DFT results

1. otherwise clean Si(111)-2×2 with adatoms, reaction Br* + H* → HBr(g) (recombinative desorption) at an adatom and the nearest rest atom (Ge-Br and Ge-H), simulation box cross-sectional area: 1.54 nm2: HSE06-D3(BJ)//r²SCAN+rVV10 (remark: not checked against measurements) energy of the separated products relative to the initial state 1.94 eV
2. the aqueous cleavage of the Si-O bond of Si(OH)3-OH by F⁻ with NH4⁺, 3 further explicit waters, etchant at 1 mol/L, its parts already together, an alternative to the lowest path found, associative path: ωB97M-V/SMD//B3LYP-D4 (remark: this method missed its lab check; a structure keeps a stray imaginary mode) largest free energy barrier at 25 °C measured from the reactants or any preceding minimum 51.4 kJ mol⁻¹
3. 4H-SiC(1-100)/SiO2 interface structure, Si atom (bonded to 2 O at 1.63 to 1.69 Å and 1 C at 2.15 Å; 2.6 Å from the defect's centre; 1.5 Å into the amorphous SiO2 from the interface) at interstitial C (charge 0; 0.9 Å into the 4H-SiC from the interface) in a stack: r²SCAN ΔSCF on HSE06 geometries (remark: atoms' shifts narrowly missed their lab check; one small model of the interface; includes a wider rearrangement of the stack; atoms move off their sites; the frozen core made Si's shifts 12% too large in test molecules) Si 2p core-level shift (CLS) referenced to the same atom in the defect-free cell -0.67 eV
4. C2H5 adsorbed on Rh(111) precovered with hexafluoroacetylacetonate at 1.3 per nm², 1.57 nm² cell, hfac: hexafluoroacetylacetonate: rev-vdW-DF2 smallest bond length between C of the adsorbate and Rh of the surface 2.10 Å, longest intra-adsorbate C-H bond length 1.11 Å, intra-adsorbate C–C bond length 1.51 Å
5. Al3Ir [P63/mmc, #194], free-standing 0.92 nm diameter [10-10] nanowire, 32 atoms/cell, cell formula Al24Ir8: RPBE on rescaled r²SCAN geometries (remark: this method missed its lab check on elements' work functions; partly reconstructed from the ideal cut) WF 4.18 eV
6. a-InGaZnO (In:Ga:Zn = 1:3:2), O atom (bonded to 2 Ga and 1 Zn at 1.82 to 2.04 Å), pristine, quenched model 8: HSE06 on r²SCAN geometries (remark: such values missed their lab check; a learned potential made the glass) oxygen-17 quadrupolar coupling C_Q 5.79 MHz
7. zinc-blende GaAs [F-43m], Ga on As's site next to Si on As's site, charge 0, spin 1/2, about C1 symmetry, nucleus: Ga with 3 As at 2.43 to 2.47 Å and 1 Ga at 2.52 Å, 2.52 Å from the atom with the most spin: HSE (remark: sensitive to the k-mesh) Voronoi atomic spin population ρ 0.156 electrons, l = 0 projected spin population in the atom's PAW sphere 0.015 electrons, site-projected net spin of p character (PAW sphere) 0.122 electrons, atomic d spin population ρd (PAW sphere) 0.012 electrons
8. interstitial H near the HfO2/Ge(001) interface, 0.2 Å into the amorphous HfO2 from interface 1, the upper (001) face of Ge against HfO2, bonded to 1 O at charge +1, bonded to 1 O at charge -1, Fermi level at the VBM of Ge, against H2 molecules: HSE (remark: one site in one model; includes a wider rearrangement of the stack; the H stays a proton, with its electrons on the stack's own atoms; not checked against measurements) defect formation energy in charge state 0 -0.31 eV, defect formation energy in charge state -1 0.10 eV
9. dissociation of adsorbed cyclo[CH2CH2CH2CH2CH2CH] into cyclo[CH2CH2CH2CH2CHCH]* and H* on Pt(111): harmonic transition-state theory on r²SCAN+rVV10//rev-vdW-DF2 (remark: the same calculation in rev-vdW-DF2 missed its lab check on barriers) log₁₀ of the forward rate constant kf (s⁻¹) at 200 °C 5.8, log₁₀ of the forward rate constant kf (s⁻¹) at 300 °C 7.1, log₁₀ of the forward rate constant kf (s⁻¹) at 400 °C 8.0, log10 of the reverse reaction rate per site in s⁻¹ at unit coverages and 300 °C 3.7
10. a-InGaZnO (In:Ga:Zn = 1:2:1), O atom (bonded to 3 Ga at 1.85 to 1.93 Å), pristine, quenched model 5: HSE06 on r²SCAN geometries (remark: such values missed their lab check; a learned potential made the glass) oxygen-17 quadrupolar coupling C_Q 4.64 MHz
11. aqueous conversion of [Sn(SO4)2]²⁻ (distorted pyramidal, with the ion at the apex, singlet, ligand bound by 4 sulfuryl O) to [Sn(SO4)2(H2O)2]²⁻ (seesaw, singlet, ligand bound by 2 sulfuryl O), balanced by liquid water; ligand, in any protonation state: sulfate: ωB97M-V/SMD//B3LYP-D4 with no outer waters (remark: not checked against measurements) standard Gibbs energy difference (products − reactants) at 25 °C 1.1 kJ mol⁻¹
12. gas-phase reaction In(C5Me5) → In + C5Me5: a collision-limit estimate on ωB97M(2)//PBE0-D3(BJ) (remark: not checked against measurements; spin-orbit coupling is treated only roughly) log₁₀ of the upper-bound high-pressure-limit rate coefficient in s⁻¹ at 200 °C -15.0, log₁₀ of the upper-bound high-pressure-limit rate coefficient in s⁻¹ at 300 °C -9.5, log₁₀ of the upper-bound high-pressure-limit rate coefficient in s⁻¹ at 400 °C -5.6
13. the aqueous cleavage of the Si-N bond of Si(OSiH3)(NH2)2-NHSiH3 (a cluster model of silicon oxynitride) by HF with H3PO4, 3 further explicit waters, etchant at 1 mol/L, its parts already together, associative path: ωB97M-V/SMD//B3LYP-D4 (remark: this method missed its lab check; probably overstates the barrier, as another protonated group would leave first; another of the molecules may react from a side branch more easily; ωB97M-V's Si-N barriers are far below those from measured etch rates) ΔG‡ at 25 °C (maximum rise in G from the reactants or any prior on- or off-path minimum) 81.1 kJ mol⁻¹, log10 of the pseudo-first-order Eyring rate constant per bond in s⁻¹ at 25 °C and 1 mol/L preassociated etchant -1.4
14. the reaction SiH3N(CH3)2* → SiH2N(CH3)2* + H* on Si-terminated Mo3Si(110) precovered with 17.7 Mo per nm², 1.35 nm² cell: rev-vdW-DF2 (remark: this method missed its lab check on clean surfaces' barriers; it may split as it lands; the saddle is mainly another motion than the bond's breaking) forward barrier Ea,fwd, referenced to the adsorbed reactant 0.36 eV
15. hydroxylated monoclinic ZrO2(-111) at a bridging-OH density of 4.5 nm⁻², ordered monolayer of the silanetriol C12H28O3Si (O-H* + R-Si(OH)3 → O-Si(OH)2R* + H2O, R = dodecyl), surface density 2.25 molecules per nm², 1 in each cell: optB88-vdW on rev-vdW-DF2 geometries (remark: not checked against measurements; the silanes aren't cross-linked; protons moved, so the layer isn't quite the equation's product; includes a rearrangement of the surface) energy of reaction per attached molecule starting from the unfunctionalised substrate and the gas (negative if downhill) -2.77 eV
16. zinc-blende boron monophosphide [F-43m, #216], Cu dopant on a B site, defect charge -2, conc. 1E20 cm-3, temp. 300 K, relaxation-time approx., w/o free-carrier scattering: PBEsol (partly with r²SCAN force constants) + T-matrix and Boltzmann transport (remark: the same calculation in r2SCAN missed its lab check on dopants that give free carriers; from a small supercell, whose images affect the defect strongly) frequency below which phonons carry 50% of the heat 3.0 THz, phonon MFP at 50% thermal conductivity accumulation 400 nm